Relaxed structures from a DFT study of interstitial Ar at the 90° Shockley partial in Si (Fd-3m)

They can include metastable forms and reference structures, such as a clean host or a free molecule. Learned potentials proposed many of the starting structures, and made any amorphous part.

The defect in the dipole's cell (ArSi576), relaxed in r2SCAN:
577
Lattice="18.8433 -18.9121 -0.0004 21.0148 18.9121 -0.0003 0 0 15.3992" pbc="T T T"
Si 16.454 -13.002 0.03
Si 23.092 -12.984 0.041
Si 18.67 -12.209 0.031
Si 25.262 -12.144 0.041
Si 11.924 -9.874 0.02
Si 25.231 -9.809 0
Si 7.48 -6.658 0.038
Si 9.711 -5.795 0.037
Si 32.927 6.631 0.019
Si 26.251 9.057 -0.001
Si 28.49 9.857 0.017
Si 15.176 12.199 0.013
Si 21.774 12.201 0.018
Si 23.987 12.993 0.033
Si 19.492 16.125 0.04
Si 21.025 -16.151 0.08
Si 16.552 -15.361 0.07
Si 9.705 -3.377 0.06
Si 5.093 -2.747 0.091
Si 38.13 -0.415 0.08
Si 35.347 2.739 0.071
Si 8.652 2.906 0.127
Si 4.355 3.575 0.091
Si 23.901 15.352 0.065
Si 4.776 -0.39 0.241
Si 2.528 0.407 0.156
Si 9.103 0.628 0.521
Si 11.364 0.636 1.427
Si 15.728 -0.398 1.705
Si 13.147 -3.48 1.825
Si 15.443 -2.746 1.829
Si 22.321 -0.389 1.816
Si 28.571 -0.431 1.8
Si 17.983 0.394 1.78
Si 24.55 0.415 1.807
Si 18.268 2.744 1.831
Si 11.776 2.919 1.788
Si 13.988 3.605 1.812
Si 15.266 -12.282 1.945
Si 15.264 -9.891 1.918
Si 21.947 -9.841 1.923
Si 28.536 -9.765 1.878
Si 17.501 -9.088 1.914
Si 10.808 -9.04 1.943
Si 24.142 -9.027 1.92
Si 17.539 -6.717 1.88
Si 24.156 -6.683 1.891
Si 30.769 -6.738 1.882
Si 10.828 -6.633 1.95
Si 13.083 -5.864 1.875
Si 19.771 -5.917 1.88
Si 26.359 -5.898 1.877
Si 32.943 -5.858 1.928
Si 19.874 -3.555 1.85
Si 26.418 -3.555 1.863
Si 28.623 -2.802 1.87
Si 22.104 -2.745 1.854
Si 31.59 2.655 1.939
Si 24.916 2.754 1.865
Si 20.503 3.545 1.851
Si 27.212 3.497 1.872
Si 34.034 5.777 1.95
Si 14.051 5.945 1.85
Si 20.624 5.903 1.878
Si 27.308 5.872 1.902
Si 29.571 6.629 1.935
Si 16.256 6.712 1.869
Si 22.855 6.697 1.891
Si 9.697 6.826 1.867
Si 29.599 9.031 1.943
Si 16.283 9.058 1.899
Si 22.901 9.058 1.916
Si 11.925 9.849 1.878
Si 18.489 9.837 1.91
Si 25.131 9.846 1.929
Si 18.469 12.185 1.937
Si 17.713 -16.15 1.989
Si 19.909 -15.352 1.998
Si 19.793 -12.996 1.959
Si 21.989 -12.196 1.96
Si 6.33 -5.888 1.969
Si 6.265 -3.516 2.004
Si 32.888 -3.473 1.957
Si 35.186 -2.935 1.96
Si 8.483 -2.65 2.02
Si 35.687 -0.657 2.008
Si 30.721 0.397 1.976
Si 5.454 2.776 2.026
Si 34.01 3.347 1.964
Si 7.579 3.677 2.038
Si 7.519 6.011 1.97
Si 25.119 12.215 1.955
Si 20.665 12.985 1.95
Si 20.58 15.339 1.982
Si 22.771 16.142 1.999
Si 1.479 -0.407 2.077
Si 39.098 0.407 2.053
Ar 33.367 -0.087 2.19
Si 5.839 0.429 2.19
Si 8.11 -0.309 2.379
Si 12.372 -0.303 3.423
Si 14.66 0.407 3.605
Si 12.029 -2.648 3.741
Si 19.042 -0.403 3.722
Si 14.988 2.753 3.73
Si 10.776 3.772 3.737
Si 18.628 -9.857 3.843
Si 25.227 -9.815 3.847
Si 14.157 -9.071 3.838
Si 20.842 -9.059 3.842
Si 27.423 -9.034 3.805
Si 14.191 -6.685 3.803
Si 20.865 -6.702 3.811
Si 27.42 -6.715 3.796
Si 29.638 -6.029 3.787
Si 16.443 -5.915 3.8
Si 23.075 -5.898 3.813
Si 29.634 -3.723 3.774
Si 16.54 -3.549 3.762
Si 23.158 -3.546 3.788
Si 18.796 -2.758 3.774
Si 25.368 -2.755 3.789
Si 25.487 -0.398 3.779
Si 21.283 0.407 3.755
Si 27.676 0.372 3.763
Si 28.262 2.686 3.836
Si 21.577 2.756 3.781
Si 17.209 3.541 3.759
Si 23.833 3.552 3.797
Si 17.318 5.899 3.79
Si 23.954 5.912 3.819
Si 10.782 6.078 3.78
Si 19.536 6.69 3.806
Si 26.207 6.684 3.833
Si 13 6.755 3.78
Si 19.579 9.046 3.834
Si 13.005 9.077 3.801
Si 21.794 9.841 3.846
Si 15.195 9.867 3.817
Si 15.17 12.211 3.846
Si 21.026 -16.152 3.93
Si 16.541 -15.371 3.891
Si 16.446 -13.011 3.871
Si 23.091 -12.987 3.89
Si 18.663 -12.216 3.874
Si 25.261 -12.148 3.889
Si 11.92 -9.878 3.862
Si 7.481 -6.659 3.889
Si 9.711 -5.796 3.887
Si 9.706 -3.378 3.91
Si 31.745 -2.8 3.92
Si 5.095 -2.748 3.941
Si 35.337 2.716 3.875
Si 30.602 3.418 3.928
Si 4.356 3.574 3.94
Si 30.665 5.817 3.893
Si 32.92 6.625 3.873
Si 26.25 9.06 3.854
Si 28.491 9.856 3.872
Si 21.776 12.199 3.874
Si 17.381 12.941 3.887
Si 23.988 12.992 3.886
Si 17.327 15.272 3.95
Si 23.904 15.351 3.921
Si 19.485 16.129 3.927
Si 38.11 -0.412 4.026
Si 2.536 0.407 4.01
Si 8.652 2.907 3.976
Si 4.782 -0.39 4.088
Si 35.88 0.395 4.08
Si 31.029 -0.567 4.248
Si 9.104 0.628 4.371
Si 11.364 0.637 5.276
Si 28.924 -0.635 5.436
Si 15.728 -0.397 5.559
Si 17.982 0.394 5.641
Si 11.774 2.921 5.638
Si 28.521 -9.78 5.728
Si 30.732 -6.764 5.722
Si 17.55 -6.702 5.731
Si 24.15 -6.701 5.739
Si 13.085 -5.864 5.724
Si 19.78 -5.908 5.734
Si 26.353 -5.934 5.724
Si 26.393 -3.604 5.71
Si 13.148 -3.481 5.674
Si 19.879 -3.549 5.707
Si 28.601 -2.928 5.692
Si 15.443 -2.746 5.681
Si 22.11 -2.743 5.718
Si 22.317 -0.388 5.704
Si 24.541 0.42 5.726
Si 18.267 2.744 5.685
Si 24.91 2.76 5.735
Si 20.502 3.546 5.709
Si 13.986 3.607 5.661
Si 14.049 5.947 5.701
Si 20.623 5.903 5.732
Si 16.253 6.717 5.713
Si 22.855 6.697 5.748
Si 9.689 6.815 5.717
Si 16.279 9.064 5.739
Si 11.904 9.83 5.723
Si 17.704 -16.149 5.83
Si 19.901 -15.35 5.84
Si 13.088 -13.039 5.793
Si 19.789 -12.996 5.805
Si 15.314 -12.225 5.793
Si 21.986 -12.199 5.807
Si 15.29 -9.853 5.766
Si 21.942 -9.847 5.771
Si 17.52 -9.065 5.764
Si 10.812 -9.042 5.793
Si 24.137 -9.04 5.768
Si 10.831 -6.634 5.798
Si 32.911 -5.952 5.776
Si 6.33 -5.888 5.82
Si 32.849 -3.617 5.813
Si 35.004 -2.789 5.821
Si 31.931 2.675 5.815
Si 27.201 3.516 5.764
Si 34.173 3.497 5.811
Si 27.306 5.885 5.768
Si 7.513 6.005 5.82
Si 29.568 6.646 5.813
Si 29.599 9.041 5.804
Si 22.901 9.058 5.771
Si 18.49 9.83 5.766
Si 25.132 9.845 5.784
Si 18.473 12.174 5.806
Si 25.12 12.214 5.809
Si 20.666 12.986 5.803
Si 20.589 15.34 5.846
Si 6.266 -3.515 5.855
Si 8.483 -2.649 5.87
Si 1.504 -0.404 5.937
Si 34.607 -0.449 5.895
Si 39.141 0.42 5.937
Si 5.452 2.773 5.876
Si 7.576 3.673 5.888
Si 22.778 16.145 5.854
Si 32.282 0.326 6.012
Si 5.838 0.427 6.04
Si 8.11 -0.309 6.229
Si 12.368 -0.304 7.272
Si 28.049 0.302 7.475
Si 14.653 0.409 7.454
Si 29.645 -6.033 7.647
Si 29.648 -3.729 7.631
Si 16.542 -3.545 7.615
Si 23.195 -3.529 7.641
Si 18.798 -2.755 7.629
Si 25.417 -2.737 7.635
Si 12.028 -2.649 7.589
Si 19.043 -0.401 7.586
Si 25.738 -0.393 7.56
Si 21.286 0.406 7.63
Si 28.381 2.658 7.637
Si 14.984 2.755 7.579
Si 21.579 2.755 7.639
Si 17.202 3.546 7.606
Si 10.774 3.771 7.588
Si 17.313 5.904 7.637
Si 10.779 6.077 7.631
Si 12.996 6.758 7.63
Si 16.564 -15.356 7.75
Si 16.461 -12.996 7.723
Si 23.09 -12.985 7.739
Si 18.675 -12.205 7.725
Si 25.26 -12.147 7.74
Si 11.931 -9.864 7.714
Si 18.639 -9.845 7.694
Si 25.228 -9.814 7.698
Si 14.168 -9.059 7.689
Si 20.853 -9.049 7.693
Si 27.423 -9.034 7.659
Si 7.482 -6.654 7.742
Si 14.196 -6.677 7.655
Si 20.882 -6.691 7.662
Si 27.424 -6.714 7.653
Si 16.448 -5.909 7.652
Si 23.096 -5.885 7.663
Si 9.713 -5.796 7.736
Si 35.368 2.747 7.742
Si 30.723 3.381 7.734
Si 23.835 3.552 7.663
Si 30.711 5.795 7.726
Si 23.955 5.912 7.675
Si 32.95 6.647 7.722
Si 19.532 6.69 7.658
Si 26.208 6.683 7.697
Si 19.578 9.043 7.687
Si 12.999 9.08 7.651
Si 26.253 9.06 7.711
Si 15.198 9.848 7.668
Si 21.79 9.844 7.696
Si 28.491 9.863 7.728
Si 15.171 12.181 7.694
Si 21.775 12.202 7.725
Si 17.355 12.99 7.71
Si 23.987 12.995 7.736
Si 17.273 15.34 7.742
Si 21.022 -16.15 7.777
Si 9.707 -3.378 7.759
Si 31.79 -2.87 7.764
Si 5.096 -2.746 7.792
Si 37.995 -0.403 7.794
Si 35.741 0.394 7.776
Si 8.65 2.907 7.827
Si 4.352 3.575 7.788
Si 23.906 15.353 7.773
Si 19.45 16.15 7.752
Si 4.789 -0.388 7.945
Si 2.548 0.411 7.867
Si 31.372 -0.582 8.09
Si 9.105 0.629 8.22
Si 11.363 0.637 9.126
Si 29.176 -0.576 9.337
Si 15.716 -0.396 9.408
Si 13.145 -3.479 9.525
Si 15.439 -2.744 9.531
Si 22.424 -0.388 9.524
Si 17.965 0.4 9.487
Si 24.704 0.395 9.524
Si 18.258 2.749 9.533
Si 11.774 2.92 9.488
Si 13.984 3.609 9.512
Si 13.105 -13.022 9.65
Si 15.327 -12.212 9.645
Si 15.299 -9.842 9.618
Si 21.953 -9.836 9.622
Si 28.522 -9.78 9.581
Si 17.529 -9.056 9.614
Si 10.816 -9.037 9.643
Si 24.149 -9.023 9.62
Si 30.738 -6.761 9.584
Si 17.56 -6.693 9.581
Si 24.174 -6.677 9.591
Si 10.831 -6.631 9.649
Si 32.928 -5.977 9.627
Si 13.085 -5.861 9.575
Si 19.792 -5.9 9.583
Si 26.38 -5.894 9.578
Si 26.457 -3.551 9.563
Si 19.897 -3.541 9.555
Si 28.684 -2.86 9.552
Si 22.134 -2.735 9.563
Si 24.968 2.744 9.565
Si 20.493 3.547 9.556
Si 27.275 3.463 9.582
Si 27.336 5.85 9.604
Si 14.046 5.95 9.551
Si 20.619 5.901 9.579
Si 29.593 6.627 9.643
Si 16.253 6.713 9.566
Si 22.848 6.702 9.594
Si 9.688 6.815 9.569
Si 29.609 9.031 9.645
Si 16.279 9.056 9.592
Si 22.9 9.062 9.617
Si 11.904 9.833 9.579
Si 18.481 9.846 9.606
Si 25.129 9.853 9.631
Si 18.456 12.198 9.63
Si 20.654 12.996 9.645
Si 17.711 -16.146 9.682
Si 19.905 -15.346 9.693
Si 19.795 -12.991 9.657
Si 21.991 -12.191 9.659
Si 6.33 -5.881 9.668
Si 32.881 -3.653 9.665
Si 6.269 -3.511 9.703
Si 35.018 -2.77 9.664
Si 8.486 -2.649 9.719
Si 34.741 -0.409 9.736
Si 39.067 0.408 9.719
Si 31.981 2.659 9.668
Si 5.449 2.774 9.726
Si 34.197 3.52 9.665
Si 7.573 3.674 9.739
Si 7.512 6.005 9.671
Si 25.121 12.219 9.656
Si 20.565 15.351 9.673
Si 22.76 16.149 9.693
Si 1.455 -0.401 9.757
Si 32.503 0.334 9.873
Si 5.848 0.43 9.891
Si 8.117 -0.309 10.081
Si 12.364 -0.303 11.125
Si 14.649 0.409 11.305
Si 12.026 -2.648 11.442
Si 19.056 -0.4 11.407
Si 25.813 -0.371 11.445
Si 28.193 0.276 11.436
Si 21.308 0.404 11.426
Si 14.983 2.755 11.43
Si 10.774 3.77 11.439
Si 18.644 -9.84 11.544
Si 25.232 -9.808 11.549
Si 14.171 -9.055 11.539
Si 20.858 -9.043 11.543
Si 27.428 -9.022 11.509
Si 14.198 -6.674 11.505
Si 20.89 -6.684 11.512
Si 27.436 -6.699 11.505
Si 29.652 -6.002 11.506
Si 16.449 -5.906 11.499
Si 23.105 -5.875 11.513
Si 29.686 -3.692 11.503
Si 16.544 -3.543 11.461
Si 23.216 -3.519 11.487
Si 18.801 -2.752 11.469
Si 25.439 -2.71 11.484
Si 28.405 2.647 11.507
Si 21.586 2.755 11.469
Si 17.201 3.548 11.46
Si 23.844 3.548 11.477
Si 17.312 5.905 11.491
Si 23.958 5.909 11.508
Si 10.779 6.076 11.482
Si 19.532 6.691 11.501
Si 26.211 6.68 11.517
Si 12.995 6.759 11.483
Si 19.577 9.044 11.522
Si 12.998 9.082 11.506
Si 26.253 9.058 11.546
Si 15.202 9.841 11.524
Si 21.789 9.846 11.541
Si 21.019 -16.148 11.629
Si 16.572 -15.351 11.603
Si 16.468 -12.991 11.576
Si 23.091 -12.983 11.591
Si 18.681 -12.2 11.577
Si 25.261 -12.143 11.59
Si 11.934 -9.859 11.566
Si 7.481 -6.652 11.585
Si 9.713 -5.796 11.587
Si 9.706 -3.378 11.611
Si 31.837 -2.849 11.589
Si 5.095 -2.745 11.636
Si 35.808 0.404 11.646
Si 35.381 2.751 11.598
Si 30.738 3.381 11.567
Si 4.35 3.576 11.641
Si 30.722 5.794 11.567
Si 32.956 6.655 11.572
Si 28.49 9.866 11.562
Si 15.178 12.171 11.551
Si 21.773 12.203 11.563
Si 17.36 12.985 11.557
Si 23.986 12.997 11.58
Si 17.279 15.335 11.579
Si 23.904 15.355 11.609
Si 19.455 16.149 11.601
Si 38.038 -0.4 11.651
Si 2.533 0.41 11.684
Si 8.65 2.906 11.677
Si 31.452 -0.546 11.773
Si 4.778 -0.388 11.779
Si 9.103 0.629 12.075
Si 11.361 0.637 12.98
Si 15.728 -0.397 13.251
Si 17.983 0.396 13.322
Si 24.611 0.41 13.318
Si 11.774 2.92 13.339
Si 28.522 -9.776 13.43
Si 17.557 -6.695 13.43
Si 24.174 -6.677 13.442
Si 30.733 -6.747 13.442
Si 13.085 -5.863 13.426
Si 19.788 -5.901 13.429
Si 26.379 -5.891 13.429
Si 13.147 -3.48 13.375
Si 19.891 -3.542 13.398
Si 26.454 -3.549 13.413
Si 28.677 -2.856 13.428
Si 15.442 -2.745 13.378
Si 22.124 -2.736 13.401
Si 29.236 -0.579 13.439
Si 22.366 -0.385 13.35
Si 18.268 2.746 13.378
Si 24.932 2.753 13.399
Si 20.504 3.547 13.396
Si 27.222 3.498 13.391
Si 13.985 3.608 13.363
Si 14.049 5.947 13.401
Si 20.623 5.904 13.424
Si 27.315 5.872 13.436
Si 16.253 6.717 13.422
Si 22.855 6.698 13.436
Si 9.689 6.818 13.419
Si 11.902 9.843 13.433
Si 18.49 9.828 13.448
Si 17.706 -16.145 13.542
Si 13.106 -13.018 13.503
Si 19.794 -12.99 13.51
Si 15.328 -12.211 13.496
Si 21.991 -12.191 13.511
Si 15.298 -9.843 13.469
Si 21.953 -9.836 13.474
Si 17.527 -9.057 13.464
Si 10.813 -9.04 13.493
Si 24.149 -9.022 13.471
Si 10.831 -6.633 13.501
Si 32.929 -5.978 13.48
Si 6.328 -5.886 13.517
Si 32.88 -3.656 13.503
Si 35.026 -2.802 13.512
Si 39.138 0.42 13.547
Si 31.979 2.685 13.504
Si 34.199 3.526 13.516
Si 7.513 6.006 13.521
Si 29.57 6.651 13.461
Si 29.6 9.045 13.482
Si 16.28 9.063 13.452
Si 22.9 9.059 13.463
Si 25.131 9.846 13.475
Si 18.475 12.171 13.459
Si 25.118 12.215 13.502
Si 20.666 12.987 13.491
Si 20.589 15.341 13.507
Si 22.778 16.146 13.537
Si 19.903 -15.346 13.55
Si 6.263 -3.514 13.553
Si 8.48 -2.649 13.569
Si 1.5 -0.402 13.604
Si 34.764 -0.448 13.56
Si 32.562 0.378 13.592
Si 5.449 2.774 13.575
Si 7.574 3.673 13.589
Si 5.829 0.427 13.737
Si 8.103 -0.31 13.929
Si 12.372 -0.304 14.973
Si 27.832 0.343 15.147
Si 31.155 -0.562 15.163
Si 14.66 0.407 15.152
Si 16.444 -5.913 15.349
Si 16.541 -3.548 15.31
Si 23.181 -3.534 15.334
Si 18.797 -2.756 15.317
Si 25.396 -2.735 15.326
Si 12.028 -2.648 15.29
Si 19.046 -0.402 15.258
Si 25.593 -0.382 15.265
Si 21.289 0.407 15.276
Si 28.288 2.677 15.32
Si 14.989 2.753 15.278
Si 21.581 2.756 15.322
Si 30.615 3.431 15.342
Si 17.209 3.543 15.306
Si 23.838 3.548 15.33
Si 10.775 3.772 15.289
Si 17.318 5.901 15.34
Si 10.782 6.078 15.33
Si 12.999 6.757 15.331
Si 18.634 -9.85 15.395
Si 14.16 -9.068 15.389
Si 20.848 -9.052 15.393
Si 27.426 -9.024 15.36
Si 14.193 -6.683 15.356
Si 20.875 -6.695 15.36
Si 27.427 -6.702 15.357
Si 29.643 -6.008 15.374
Si 23.087 -5.887 15.36
Si 29.652 -3.698 15.374
Si 31.785 -2.811 15.384
Si 35.914 0.422 15.389
Si 30.672 5.825 15.383
Si 23.956 5.909 15.36
Si 19.536 6.692 15.353
Si 26.209 6.679 15.37
Si 19.579 9.047 15.378
Si 13.004 9.08 15.351
Si 21.793 9.843 15.392
Si 15.199 9.859 15.385
Si 17.386 12.932 15.387
Si 17.339 15.261 15.378
